Calculated properties

LDA predicts that the (110) surface of TaMo2 (P4/mmm) (4.5 Å film) has a density of states within about 0.2 eV of the Fermi energy of 1.226 states/eV per atom.
LDA predicts that a neutral nitrogen-on-sulfur antisite (NS) in PbC2N2S2 (C2/c) (28-atom cell) has a total spin magnetic moment of the cell of 1 μ_B and a largest local magnetic moment (spin contribution) of 0.487 μ_B.
r2SCAN predicts that the (0 1 0) surface plane of MoNiB2 (P21/m) (4.5 Å film) has a workfunction of 4.92 eV.
r2SCAN gives Li substituting for Pd (site 2 of 2) in D022 VPd3 (I4/mmm) (1 in 24) a density of states within about 0.4 eV of the Fermi energy of 0.853 states/eV per atom, a spin polarization ratio near the Fermi energy of 38.55 % and a largest local magnetic moment (spin contribution) of 1.653 μ_B.